{"formula": "NbMoGe4", "sg": "Pmc21", "xc": "PBE", "density of states within about 0.4 eV of the Fermi level [states/eV per atom]": 0.373}
{"formula": "hexagonal Bi₃Na", "sg": "P6₃/mmc", "xc": "rev-vdW-DF2", "density of states within about 0.4 eV of the Fermi level [states/eV per atom]": 0.415}
{"formula": "orthorhombic MoTa", "sg": "Cmmm", "xc": "PBE", "density of states within about 0.4 eV of the Fermi level [states/eV per atom]": 0.695}
{"formula": "L11 NiCu", "sg": "R-3m", "case": "neutral H interstitial, 32-atom cell", "xc": "PBEsol", "remark": "doubtful", "density of states within about 0.4 eV of the Fermi level [states/eV per atom]": 1.034, "spin polarisation near the Fermi level [%]": -11.78}